First-principles data

When a Zn atom (with a share of the trapped electrons; neighbours O at 1.90, 1.98 and 2.20 Å; nearest metal Ga at 2.51 Å; 1.75 Å from the defect) at an O vacancy (charge 0; the missing O was bonded to 1 Ga and 3 Zn; nearest metals Ga at 1.6 Å, Zn at 1.7 Å, Zn at 2.5 Å, Zn at 2.6 Å and Zn at 3.7 Å) in low-density amorphous InGaZnO4 (5.24 g/cm³) is calculated with LAK on r2SCAN geometries (remark: such values missed their lab check; a learned potential made the glass), the quadrupole coupling C_Q of ⁶⁷Zn is 27.1 MHz and the field-gradient asymmetry η is 0.51.

When a Zn atom (bonded to 5 O at 1.98 to 2.46 Å) in amorphous In-Zn oxide (In:Zn = 1:3) (defect-free, quenched sample 1) is calculated with r2SCAN with semicore states (remark: such values missed their lab check; a learned potential made the glass), the quadrupole coupling C_Q of ⁶⁷Zn is 9.7 MHz.

We ran HSE06 on r2SCAN geometries on a Zn atom (bonded to 3 O; to 4 O without the defect; 2.54 Å from the defect) at an O vacancy holding one H (charge -1; as H on metal; the missing O was bonded to 1 Ga and 2 Zn; nearest metals Ga at 1.9 Å, Zn at 2.0 Å, Zn at 2.5 Å, Zn at 3.5 Å and Zn at 3.6 Å) in amorphous mixed oxide of indium, gallium and zinc in the atomic proportions 1:1:4 (remark: such values missed their lab check; a learned potential made the glass; metals trap two of the electrons, and in HSE06 such forms are almost never as stable as charge +1; includes a lasting rearrangement of the glass) and found that its quadrupole coupling C_Q of ⁶⁷Zn is 50.8 MHz.

When a Zn atom (bonded to 3 O; to 4 O without the defect; 2.43 Å from the defect) at an O vacancy holding one H (charge +1; as H on metal; the missing O was bonded to 1 In and 2 Zn; nearest metals Zn at 1.9 Å, In at 2.1 Å, Zn at 2.4 Å, Zn at 3.0 Å and Zn at 3.0 Å) in amorphous mixed oxide of indium, gallium and zinc in the atomic proportions 1:3:6 is calculated with HSE06 on r2SCAN geometries (remark: such values missed their lab check; a learned potential made the glass), the quadrupole coupling C_Q of ⁶⁷Zn is 57.0 MHz.

When a Zn atom (bonded to 4 O; 3.39 Å from the defect) at an O vacancy holding one H (charge -1; as H on metal; the missing O was bonded to 1 In, 1 Ga and 2 Zn; nearest metals Zn at 1.6 Å, In at 2.0 Å, In at 2.2 Å, Zn at 2.3 Å and Ga at 3.0 Å) in amorphous mixed oxide of indium, gallium and zinc in the atomic proportions 4:2:3 is calculated with DFT-r2SCAN (remark: such values missed their lab check; a learned potential made the glass; it may ionize in a larger cell; metals trap two of the electrons, and in HSE06 such forms are almost never as stable as charge +1; the sign means little, as η is near 1), the quadrupole coupling C_Q of ⁶⁷Zn is -15.0 MHz and the field-gradient asymmetry η is 0.99.

When a Zn atom (bonded to 3 O; to 4 O without the defect; 2.50 Å from the defect) at an O vacancy holding one H (charge +1; as H on metal; the missing O was bonded to 1 Ga and 2 Zn; nearest metals Ga at 1.8 Å, Zn at 2.0 Å, Zn at 2.5 Å, Zn at 3.5 Å and Zn at 3.7 Å) in amorphous In-Ga-Zn oxide (In:Ga:Zn = 1:1:2) is calculated with DFT-r2SCAN (remark: such values missed their lab check; a learned potential made the glass), the quadrupole coupling C_Q of ⁶⁷Zn is 47.1 MHz and the field-gradient asymmetry η is 0.63.

We ran LAK on r2SCAN geometries on a Zn atom (bonded to 4 O; 3.72 Å from the defect) at interstitial H (charge -1; as a hydroxyl; nearest metals Ga at 2.4 Å, Ga at 2.7 Å, In at 2.7 Å, Ga at 2.8 Å and Ga at 3.1 Å) in amorphous mixed oxide of indium, gallium and zinc in the atomic proportions 2:1:1 (remark: such values missed their lab check; a learned potential made the glass; the structure isn't a minimum in HSE06; it may ionize in a larger cell; metals trap two of the electrons, and in HSE06 such forms are almost never as stable as charge +1) and found that its quadrupole coupling C_Q of ⁶⁷Zn is -14.5 MHz.

We ran LAK on r2SCAN geometries on a Zn atom (bonded to 4 O at 1.87 to 2.17 Å) in amorphous indium zinc oxide with an atomic In:Zn ratio of 1:1 (melt-quench model no. 4, without defects) (remark: such values missed their lab check; a learned potential made the glass; the sign means little, as η is near 1) and found that its quadrupole coupling C_Q of ⁶⁷Zn is 23.7 MHz.